Computed values

| compound | case | functional | remark | mean initial-state chemical shift in O 1s binding energy with respect to the same sites in the defect-free host [eV] |
|---|---|---|---|---|
| a-InGaZnO$_{4}$ model prepared by cooling at 270 K/ps | 21 O atoms (those within 4 Å of the defect) at an O vacancy holding one H (charge +1; as H on metal; the missing O was bonded to 1 In and 2 Zn; nearest metals Zn at 1.8 Å, In at 2.2 Å, Zn at 2.3 Å, In at 2.8 Å and Ga at 3.1 Å) | r²SCAN | not checked against measurements; a learned potential made the glass; includes a lasting rearrangement of the glass; without the cell's charged background, about 0.2 eV higher per unit of positive charge | 0.10 |